Crystal & Symmetry & Case & Functional & Remark & γ_surf [J/m2] \\
\hline
Sn2CuAu2Ni & Immm, orthorhombic & (001) face, 12.7 Å slab & PBEsol & - & 0.86 \\
CdNa4As2 & R-3m, rhombohedral & (11-20) face, 5.1 Å slab & PBEsol & - & 0.33 \\
Cu2BeBr4 & I-42m, tetragonal & (100) face, 14.0 Å slab & PET-MAD-S 1.6 (machine-learned potential) & - & 0.15 \\
AlAu2Ca & Pnma, orthorhombic & (100) face, 11.2 Å slab & PBEsol & - & 1.25 \\
Sc3PTe & P2_1/m, monoclinic & (010) face, 3.9 Å slab & HISS+SOC & doubtful: it includes the strain energy of another functional's geometry & 1.08 \\
IrCoNi2Al4 & I4mm & (100) surface, 4.0 Å film & PBEsol & - & 2.13 \\
Mo2WNb3 & Imma, orthorhombic & (001) face, 13.6 Å slab & PBEsol & - & 2.95 \\
Ga2HgSe2 & C2/m, monoclinic & (010) face, 9.3 Å slab & r2SCAN & doubtful: it includes the strain energy of another functional's geometry & 0.53 \\
GaFe2Ti3 & P4/mmm, tetragonal & (110) face, 4.1 Å slab & rMS-RPBEl & doubtful: it includes the strain energy of another functional's geometry & 2.08 \\
CuCaSb & P6_3/mmc, hexagonal & (11-20) face, 8.8 Å slab & PBEsol+D3 & doubtful: it includes the strain energy of another functional's geometry & 1.21 \\
Li2ZnSiS4 & I-4 & (100) surface, 5.5 Å film & r2SCAN+D4 & - & 0.67 \\
ordered Bi2S2.5Se0.5 & C2/m, monoclinic & (010) face, 6.1 Å slab & PBEsol & - & 0.38 \\